Calculated properties

With OFR2, we obtain for Cu2MnSiSe4 (Fmm2) a maximum site-projected spin moment of 4.213 Bohr magnetons.
Calculations on CrVO4-type gallium orthophosphate (Cmcm) with PET-OMAD-S (machine-learned potential) yield a bulk modulus B0 of 109 GPa.
Calculations on CdZn2SeTe2 (I-4m2) with LAK (remark: doubtful: it includes the strain energy of another functional's geometry) yield a ΔHf of -0.65 eV atom⁻¹.
With SevenNet-l3i5 (machine-learned potential), we obtain for cubic barium disilicide (uniaxial ε_[001] = +1.5%, ε⊥ = 0) an elastic strain energy of 1.007 meV per atom and a longitudinal stress in uniaxial tension (+) or compression (−) of 0.823 GPa.
In the lab, unstrained SnS (orthorhombic, Pnma) shows a band gap of 1.1 eV (approximate). Calculations on tin(II) sulfide (SnS) (P3m1) ((0001)-plane biaxial strain: +1.5%) with LDA (VWN) yield a calculated electronic band gap of 0.24 eV.
With DFT-r2SCAN, we obtain for AuGaSe2 (I-42d) (on the lattice of AgGaSe2) (remark: without LO-TO splitting) a highest-frequency Γ mode without LO–TO splitting of 230 cm⁻¹.
With WC, we obtain for Mg3Zn5S5Te3 (P3m1) (remark: doubtful: it includes the strain energy of another functional's geometry) a ΔHf of -0.80 eV atom⁻¹.
With r2SCAN-L, we obtain for NiCu2Sn (P4/mmm) a density of states N(E) averaged over approximately EF ± 0.2 eV of 0.442 states/eV per atom and an average Fermi velocity of 7.168 10⁵ m/s.
Calculations on RuCuZn2 (P4/mmm) with MACE-MPA-0 (machine-learned potential) (remark: without LO-TO splitting) yield a highest-frequency Γ mode without LO–TO splitting of 227 cm⁻¹.
With DFT-PBEsol, we obtain for Y2PdN2 (I4/mmm) a ΔHf of -1.49 eV atom⁻¹.
With DFT (LDA), we obtain for Sn4Se3S (Cm) (remark: doubtful: it includes the strain energy of another functional's geometry) a ΔHf of -0.32 eV atom⁻¹.
Experiment gives Mg2GeO4 (spinel, Fd-3m) an optical gap of 5.1 eV (film, spectroscopic ellipsometry). With HISS, we obtain for magnesium orthogermanate (Mg2GeO4) (Imma) a calculated minimum direct band gap of 6.242 eV.
Calculations on ScCoC2 (Amm2) with DFT-HSE06 yield a density of states N(E) averaged over approximately EF ± 0.4 eV of 0.217 states/eV per atom.
With SevenNet-0 (machine-learned potential), we obtain for In4S2Te3Se (P1) a volume of 33.9 Å3/atom.
Calculations on ZrTi3Si4 (Cm) (+1% uniaxial strain along [100]) with r2SCAN+D3(BJ) yield a density of states N(E) averaged over approximately EF ± 0.2 eV of 0.347 states/eV per atom, an elastic strain energy of 0.783 meV per atom and a longitudinal stress in uniaxial tension (+) or compression (−) of 1.706 GPa.
With PET-MAD-S 1.6 (machine-learned potential), we obtain for YPdAuAg (I-4m2) a modulus of rigidity (Hill average) of 28.69 GPa, a Young's modulus (Voigt–Reuss–Hill average) of 78.52 GPa, an elastic stiffness constant C11 of 124.5 GPa, an elastic stiffness constant C12 of 74.40 GPa, an elastic stiffness constant C13 of 92.40 GPa and an elastic stiffness constant C33 of 139.0 GPa.
Calculations on MoIrPt (I4mm) with DFT-r2SCAN yield a volume of 14.9 Å3/atom.
Calculations on CdSnSSe (P-6m2) with PBEsol+U (remark: without LO-TO splitting) yield a highest-frequency Γ mode without LO–TO splitting of 221 cm⁻¹.
Calculations on NbAuAl2 (P4/mmm) (+2% biaxial strain in the (100) plane) with DFT-r2SCAN yield a cell length c of 3.832 Å, a mass density of 8.684 g/cm^3, a mean nearest-neighbour distance of 2.793 Å, a shortest Al–X distance (X in the first shell) of 2.793 Å, a longest Al–neighbour distance in the first coordination sphere of 2.930 Å and a strain perpendicular to the (100) plane of -1.836 %.
With PET-MAD-S 1.6 (machine-learned potential), we obtain for HgGa4P4Te (R3m) a modulus of rigidity (Hill average) of 32.66 GPa, a Young's modulus (Voigt–Reuss–Hill average) of 84.57 GPa, an elastic stiffness constant C11 of 120.5 GPa, an elastic stiffness constant C12 of 40.82 GPa, an elastic stiffness constant C13 of 36.31 GPa and an elastic stiffness constant C33 of 152.8 GPa.
Calculations on Ir2CuZn (P4mm) with DFT-PBEsol (remark: doubtful: it relaxed to a cell whose proportions differ from the given one's by over 8%) yield a volume of 13.3 Å3/atom.
Calculations on Ag3Zn (I4/mmm) with DFT (LDA) yield a volume of 15.4 Å3/atom.
Calculations on NaRhSe2 (R3m) with DFT-PBEsol yield a ΘD (elastic) of 242.6 K.
Calculations on Co6Zn3Si2Ge (Cmmm) (+2% biaxial strain in the (001) plane) with DFT-PBEsol yield a lowest zone-center optical phonon frequency (negative if imaginary) of 116.8 cm⁻¹.